First-principles data

Q: What does DFT-r2SCAN give for an O atom (bonded to 2 In and 2 Zn; to 2 In and 1 Zn without the defect; 2.90 Å from the defect) at an O vacancy holding two H (charge +2; as one H on metal and a hydroxyl; the missing O was bonded to 3 In and 1 Zn; nearest metals In at 2.1 Å, In at 2.3 Å, Zn at 2.3 Å, In at 2.6 Å and Ga at 3.3 Å) in amorphous mixed oxide of indium, gallium and zinc in the atomic proportions 4:1:1 (remark: such values missed their lab check; a learned potential made the glass; the sign means little, as η is near 1)?
A: The ¹⁷O QCC (C_Q) is 2.22 MHz and the EFG tensor asymmetry is 0.98.